Calculated properties

A B atom (bonded to 3 H, and to N and 2 Ti of the surface) of intact adsorbed BH3 on clean TiN(100) surface (coverage 0.86 per nm²) was studied in PBEsol ΔSCF on r2SCAN+rVV10 geometries (remark: not checked against measurements), where its work-function-corrected B 1s binding energy shift vs. B with 3 bonded H neighbours in BH3 vapour (Φ of the adsorbate-free surface added) equals -5.17 eV.

Within DFT (r2SCAN), hexagonal Al0.75Sc0.25N (layered, basal planes fixed flat) with site occupancies of 4.17% Ca (cation) and 4.17% O (anion) (stress-free, one quasi-random Al34Sc12Ca2N46O2 cell) (remark: not checked against measurements) is found to have a lattice parameter a of 3.413 Å and a cell parameter c of 4.325 Å.

Within RPBE on rescaled r2SCAN geometries, a free-standing 0.79 nm diameter [0001] nanowire of Ta2N (P-3m1) (18 atoms per repeat, as Ta12N6, 300 K, current along the wire) (remark: not checked against measurements) is found to have a ballistic conductance Gb of 1.12 G₀, a Sharvin conductance per unit area of 0.173 ×10¹⁵ S/m², a ballistic conductance per unit area normalised by its bulk value of 0.194, a conductivity normalised by its bulk value at the same constant τ of 0.0416 and a majority-spin ballistic conductance fraction G_maj/(G_maj + G_min) of 48 %.

Within binary-encounter-Bethe (BEB) theory on Hartree-Fock orbitals with an ωB97M-V threshold, gaseous InS (name: indium monosulfide) (remark: this method missed its lab check) is found to have a maximum of the total ionization cross section σ_ion(E) for electron collisions of 8.79 Å².

Within LAK on r2SCAN geometries, an O atom (of a hydroxyl; neighbours Ga at 1.87 Å (which has 4 O), Ga at 1.88 Å (4 O); H at 1.089 Å; 1.09 Å from the defect) at interstitial H (charge -1; as a hydroxyl; nearest metals Ga at 2.4 Å, Ga at 2.4 Å, Ga at 2.5 Å, Ga at 2.7 Å and In at 2.9 Å) in amorphous InGaO_x (In/Ga = 1/2) (remark: such values missed their lab check; a learned potential made the glass; metals trap two of the electrons, and in HSE06 such forms are almost never as stable as charge +1; includes a lasting rearrangement of the glass) is found to have a ¹⁷O quadrupolar coupling constant C_Q of 5.27 MHz and an asymmetry ηQ of the quadrupole coupling tensor of 0.09.

Within rev-vdW-DF2, CH2OH on Ru(0001) precovered with C10H14 (p-cymene) at 0.6 per nm² (1.59 nm² cell, cymene: p-cymene) is found to have a nearest-neighbour C_ads–Ru_surf distance of 2.13 Å, a nearest-neighbour H_ads–Ru_surf distance of 1.99 Å, a nearest-neighbour O_ads–Ru_surf distance of 2.27 Å, a longest carbon-hydrogen bond length in the adsorbate of 1.15 Å, an intramolecular C–O bond length of the adsorbed species of 1.48 Å and an intramolecular O–H bond length of the adsorbed species of 0.98 Å.

The band of the bend of CH bonded to two C and Ru (mixed with the C-C stretch of CH bonded to two C and Ru; the 2nd highest in wavenumber of 5 such; 2 modes per cell) at the reacting site after the step O-H* + Ru(EtCp)2 → O-Ru(EtCp)* + EtCpH on (0001)-oriented α-Al2O3 with a hydroxylated surface (15.3 bridging OH sites/nm²) (1.4 nm² cell) was studied in DFT-PBEsol (remark: such values missed their lab check in r2SCAN+rVV10; the product may have lower forms), where its harmonic band position averaged over modes with intensities as weights equals 1180 cm⁻¹.

Within optB88-vdW on rev-vdW-DF2 geometries, an ordered monolayer of the carboxylic acid C13H26O2 (R-COOH → RCOO* + H*, R = dodecyl, H* on a surface anion) on clean wz-ZnO(10-10) surface (2.98 molecules per nm², 1 per cell) (remark: this kind of calculation missed its lab check; such changes were mostly too negative) is found to have a ΔΦ (vacuum level shift, no band bending) of -0.79 eV.